{"formula": "the gas-phase reaction Sr(MeCp)2 → Sr(MeCp) + MeCp", "xc": "ωB97M(2)//PBE0-D3(BJ)", "remark": "not checked against measurements", "bond dissociation enthalpy at 298 K [kJ/mol]": 358.0}
{"formula": "gas-phase reaction Zn(CF3)2 → Zn(CF3) + CF3", "xc": "CCSD(T)//PBE0-D3(BJ)", "remark": "the same calculation in ωB97M-V missed its lab check", "bond dissociation enthalpy at 298 K [kJ/mol]": 307.1}
{"formula": "gas-phase reaction GaH2(OH) → GaH(OH) + H", "xc": "ωB97M-V//PBE0-D3(BJ)", "remark": "not checked against measurements", "bond dissociation enthalpy at 298 K [kJ/mol]": 329.9, "G(products) − G(reactants) at 298 K and 1 bar [kJ/mol]": 295, "G(products) − G(reactants) at 500 K and 1 bar [kJ/mol]": 271, "G(products) − G(reactants) at 700 K and 1 bar [kJ/mol]": 247}
{"formula": "the gas-phase reaction GaMeF2 → GaMeF + F", "xc": "r2SCAN-D4//PBE0-D3(BJ)", "remark": "not checked against measurements", "bond dissociation enthalpy at 298 K [kJ/mol]": 527.3}
{"formula": "gas-phase reaction Fe(C6H6)(cod) → Fe(cod) + C6H6", "case": "cod: 1,5-cyclooctadiene", "xc": "ωB97M-V//PBE0-D3(BJ)", "remark": "not checked against measurements; unsure, as CCSD(T) disagrees; spin-contaminated; a ground state's spin is unsure", "bond dissociation enthalpy at 298 K [kJ/mol]": 170.0, "G(products) − G(reactants) at 298 K and 1 bar [kJ/mol]": 110, "G(products) − G(reactants) at 500 K and 1 bar [kJ/mol]": 68, "G(products) − G(reactants) at 700 K and 1 bar [kJ/mol]": 27}
{"formula": "gas-phase reaction Ir(acac)(cod) → Ir(cod) + acac", "case": "acac: acetylacetonato, cod: 1,5-cyclooctadiene", "xc": "CCSD(T)//PBE0-D3(BJ)", "remark": "not checked against measurements", "bond dissociation enthalpy at 298 K [kJ/mol]": 496.0}
{"formula": "gas-phase reaction LiMe → Li + Me", "xc": "ωB97M(2)//PBE0-D3(BJ)", "remark": "not checked against measurements", "bond dissociation enthalpy at 298 K [kJ/mol]": 200.4}
{"formula": "gas-phase reaction Fe(thd)2 → Fe(thd) + thd", "case": "thd: 2,2,6,6-tetramethyl-3,5-heptanedionato", "xc": "PBE0-D3(BJ)", "remark": "not checked against measurements; a ground state's spin is unsure", "bond dissociation enthalpy at 298 K [kJ/mol]": 474.6, "ΔS_rxn at 298 K and 1 bar [J/(mol K)]": 232}
{"formula": "gas-phase reaction YCp2(OEt) → YCp2 + OEt", "xc": "ωB97M(2)//PBE0-D3(BJ)", "remark": "not checked against measurements", "bond dissociation enthalpy at 298 K [kJ/mol]": 476.6}
{"formula": "the gas-phase reaction Mo(C2Me2)(CO)5 → Mo(C2Me2)(CO)4 + CO", "case": "C2Me2: 2-butyne", "xc": "CCSD(T)//PBE0-D3(BJ)", "bond dissociation enthalpy at 298 K [kJ/mol]": 90.7}
{"formula": "gas-phase reaction ScCl3(thf) → ScCl3 + THF", "case": "thf: tetrahydrofuran", "xc": "r2SCAN-D4//PBE0-D3(BJ)", "remark": "not checked against measurements", "bond dissociation enthalpy at 298 K [kJ/mol]": 156.9}
{"formula": "gas-phase reaction SbH2(NCO) → SbH2 + NCO", "xc": "ωB97M(2)//PBE0-D3(BJ)", "remark": "not checked against measurements", "bond dissociation enthalpy at 298 K [kJ/mol]": 316.4}
{"formula": "gas-phase reaction Ag(OH) → Ag + OH", "xc": "CCSD(T)//PBE0-D3(BJ)", "remark": "not checked against measurements", "bond dissociation enthalpy at 298 K [kJ/mol]": 234.1}
{"formula": "the gas-phase reaction Ni(CO)3(NCMe) → Ni(CO)2(NCMe) + CO", "case": "NCMe: acetonitrile", "xc": "ωB97M-V//PBE0-D3(BJ)", "remark": "this method missed its lab check; unsure, as CCSD(T) disagrees", "bond dissociation enthalpy at 298 K [kJ/mol]": 88.8, "G(products) − G(reactants) at 298 K and 1 bar [kJ/mol]": 41, "G(products) − G(reactants) at 500 K and 1 bar [kJ/mol]": 7, "G(products) − G(reactants) at 700 K and 1 bar [kJ/mol]": -27}
{"formula": "gas-phase reaction TiCl(OiPr)3 → TiCl(OiPr)2 + OiPr", "xc": "ωB97M(2)//PBE0-D3(BJ)", "remark": "not checked against measurements", "bond dissociation enthalpy at 298 K [kJ/mol]": 411.5}
{"formula": "gas-phase reaction Cu(NEtMe) → Cu + NEtMe", "xc": "r2SCAN-D4//PBE0-D3(BJ)", "remark": "not checked against measurements", "bond dissociation enthalpy at 298 K [kJ/mol]": 194.3}
{"formula": "gas-phase reaction GaHBr2 → GaBr2 + H", "xc": "ωB97M(2)//PBE0-D3(BJ)", "remark": "not checked against measurements", "bond dissociation enthalpy at 298 K [kJ/mol]": 318.0}
{"formula": "gas-phase reaction Si(SiH3)(OMe)3 → Si(OMe)3 + SiH3", "xc": "ωB97M-V//PBE0-D3(BJ)", "bond dissociation enthalpy at 298 K [kJ/mol]": 340.7, "G(products) − G(reactants) at 298 K and 1 bar [kJ/mol]": 294, "G(products) − G(reactants) at 500 K and 1 bar [kJ/mol]": 261, "G(products) − G(reactants) at 700 K and 1 bar [kJ/mol]": 229}
{"formula": "gas-phase reaction GeMe4 → GeMe3 + Me", "xc": "PBE0-D3(BJ)", "bond dissociation enthalpy at 298 K [kJ/mol]": 328.8, "ΔS_rxn at 298 K and 1 bar [J/(mol K)]": 173}
{"formula": "gas-phase reaction P(CF3)3 → P(CF3)2 + CF3", "xc": "CCSD(T)//PBE0-D3(BJ)", "bond dissociation enthalpy at 298 K [kJ/mol]": 286.7}
{"formula": "the gas-phase reaction Ga(iBu)Cl2 → GaCl2 + iBu", "xc": "ωB97M-V//PBE0-D3(BJ)", "remark": "not checked against measurements", "bond dissociation enthalpy at 298 K [kJ/mol]": 304.6, "G(products) − G(reactants) at 298 K and 1 bar [kJ/mol]": 247, "G(products) − G(reactants) at 500 K and 1 bar [kJ/mol]": 206, "G(products) − G(reactants) at 700 K and 1 bar [kJ/mol]": 166}
{"formula": "gas-phase reaction VCl3(OH) → VCl3 + OH", "xc": "CCSD(T)//PBE0-D3(BJ)", "remark": "not checked against measurements; the program warned about an electronic state", "bond dissociation enthalpy at 298 K [kJ/mol]": 373.0}
{"formula": "gas-phase reaction YCp2(NHtBu) → YCp2 + NHtBu", "xc": "PBE0-D3(BJ)", "remark": "not checked against measurements", "bond dissociation enthalpy at 298 K [kJ/mol]": 370.9, "ΔS_rxn at 298 K and 1 bar [J/(mol K)]": 197}
{"formula": "the gas-phase reaction AlH2(OMe) → AlH(OMe) + H", "xc": "ωB97M-V//PBE0-D3(BJ)", "remark": "not checked against measurements", "bond dissociation enthalpy at 298 K [kJ/mol]": 359.8, "G(products) − G(reactants) at 298 K and 1 bar [kJ/mol]": 325, "G(products) − G(reactants) at 500 K and 1 bar [kJ/mol]": 301, "G(products) − G(reactants) at 700 K and 1 bar [kJ/mol]": 277}
{"formula": "the gas-phase reaction Ta(nPr)F4 → TaF4 + nPr", "xc": "PBE0-D3(BJ)", "bond dissociation enthalpy at 298 K [kJ/mol]": 268.9, "ΔS_rxn at 298 K and 1 bar [J/(mol K)]": 185}
{"formula": "gas-phase reaction FeCp(SiH3)(CO)2 → FeCp(SiH3)(CO) + CO", "xc": "CCSD(T)//PBE0-D3(BJ)", "remark": "a ground state's spin is unsure; a large T1 diagnostic", "bond dissociation enthalpy at 298 K [kJ/mol]": 219.9}
{"formula": "gas-phase reaction Sn(OSiMe3)4 → Sn(OSiMe3)3 + OSiMe3", "xc": "r2SCAN-D4//PBE0-D3(BJ)", "remark": "not checked against measurements", "bond dissociation enthalpy at 298 K [kJ/mol]": 372.2}
{"formula": "gas-phase reaction BCl2(OEt) → BCl2 + OEt", "xc": "ωB97M(2)//PBE0-D3(BJ)", "remark": "not checked against measurements", "bond dissociation enthalpy at 298 K [kJ/mol]": 572.6}
{"formula": "gas-phase reaction Ga(EtCp) → Ga + EtCp", "xc": "CCSD(T)//PBE0-D3(BJ)", "remark": "not checked against measurements", "bond dissociation enthalpy at 298 K [kJ/mol]": 347.6}
{"formula": "the gas-phase reaction GaCl(NH2)2 → GaCl(NH2) + NH2", "xc": "CCSD(T)//PBE0-D3(BJ)", "remark": "not checked against measurements", "bond dissociation enthalpy at 298 K [kJ/mol]": 374.5}
{"formula": "gas-phase reaction BMeF2 → BF2 + Me", "xc": "r2SCAN-D4//PBE0-D3(BJ)", "remark": "not checked against measurements", "bond dissociation enthalpy at 298 K [kJ/mol]": 428.3}
{"formula": "gas-phase reaction Ti(NMe2)3(NC4H8) → Ti(NMe2)3 + NC4H8", "case": "NC4H8: pyrrolidino", "xc": "r2SCAN-D4//PBE0-D3(BJ)", "remark": "not checked against measurements", "bond dissociation enthalpy at 298 K [kJ/mol]": 317.0}